Hf2SnSe6 in P-31m, atomically thin sheet, number of layers: 1 / rVV10 / energy of cleavage 0.36 J/m²
SiP in R-3m, sheet, 1 layer / DFT-LDA / energy of cleavage 0.20 J/m²
SnTeS4 in P2/m, atomically thin sheet, 4-layer stack / HSE06+D3 / energy of cleavage 0.22 J/m²
SrGe2As2 in R-3m, atomically thin sheet, 2-layer stack / r2SCAN+rVV10 / energy of cleavage 0.83 J/m²
SnPtO4 in C2/m, atomically thin sheet, 3-layer stack / SevenNet-l3i5+D3(BJ) (machine-learned potential) / energy of cleavage 0.43 J/m²
Sb4S3Se3 in Pmc21, sheet, 2 layers / r2SCAN+D3(BJ) / energy of cleavage 0.50 J/m²
ZrPt2S6 in C2/m, atomically thin sheet, number of layers: 1 / HSE06+D3 / energy of cleavage 0.29 J/m²
Ca2CdI6 in P-31m, atomically thin sheet, number of layers: 1 / rVV10 / energy of cleavage 0.24 J/m²
Mo2S3Se in Pmc21, sheet, 3 layers / PET-OMat-S+D3(BJ) (machine-learned potential) / energy of cleavage 0.55 J/m²
ScBi2SbSe6 in Cm, atomically thin sheet, 2-layer stack / rVV10 / energy of cleavage 0.41 J/m²
SnFBr in P21/m, atomically thin sheet, 2-layer stack / rVV10 / energy of cleavage 0.44 J/m²
ScPoBr in Pmmn, atomically thin sheet, 2-layer stack / r2SCAN+D3(BJ) / energy of cleavage 0.25 J/m²
SnHfSe3 in P21/m, atomically thin sheet, 2-layer stack / optB88-vdW / energy of cleavage 0.30 J/m²
SrGe2P2 in R-3m, atomically thin sheet, 2-layer stack / r2SCAN+rVV10 / energy of cleavage 0.80 J/m²
Mg2Ga2S5 in P-3m1, atomically thin sheet, number of layers: 1 / DFT-LDA / energy of cleavage 0.14 J/m²
Hf3S2Se2Te2 in C2, atomically thin sheet, number of layers: 1 / PET-MAD-S 1.6+D3(BJ) (machine-learned potential) / energy of cleavage 0.34 J/m²
SnZnS2 in P63mc, atomically thin sheet, 2-layer stack / rVV10 / energy of cleavage 1.04 J/m²
PtS2 in P63mc, atomically thin sheet, 4-layer stack / PET-OMat-S+D3(BJ) (machine-learned potential) / energy of cleavage 0.53 J/m²
ScIBr in P21/m, atomically thin sheet, number of layers: 1 / rVV10 / energy of cleavage 0.28 J/m²
NbSe2I2 in C2/m, atomically thin sheet, number of layers: 1 / rev-vdW-DF2 / energy of cleavage 0.22 J/m²
BiNO4 in Aem2, sheet, 1 layer / r2SCAN+D3(BJ) / energy of cleavage 0.26 J/m²
InGaSeTe in P63mc, atomically thin sheet, 2-layer stack / r2SCAN+D3(BJ) / energy of cleavage 0.27 J/m²
In2S3 in Cmc21, atomically thin sheet, number of layers: 1 / r2SCAN+D3(BJ)-ATM / energy of cleavage 0.25 J/m²
MnCoSe2 in P-4m2, atomically thin sheet, 3-layer stack / rVV10 (remark: doubtful) / energy of cleavage 0.48 J/m²
ThOPo in P4/nmm, sheet, 2 layers / rVV10 / energy of cleavage 0.47 J/m²
HfSnSSe3 in Pm, atomically thin sheet, number of layers: 1 / r2SCAN+rVV10 / energy of cleavage 0.27 J/m²
Cu2TeBr6 in R-3, atomically thin sheet, 2-layer stack / HSE06+D3 / energy of cleavage 0.18 J/m²
MgTe in R-3m, sheet, 1 layer / rVV10 / energy of cleavage 0.26 J/m²
HfTaSe2Te2 in C2/m, atomically thin sheet, 2-layer stack / r2SCAN+D3(BJ)-ATM / energy of cleavage 0.32 J/m²
ZrMoTe4 in Cm, atomically thin sheet, 2-layer stack / rVV10 / energy of cleavage 0.51 J/m²
Mg3H4Si2O9 in P31m, sheet, 2 layers / r2SCAN+rVV10 / energy of cleavage 0.94 J/m²
HfPtS4 in C2/m, atomically thin sheet, number of layers: 1 / r2SCAN+D3(BJ) / energy of cleavage 0.33 J/m²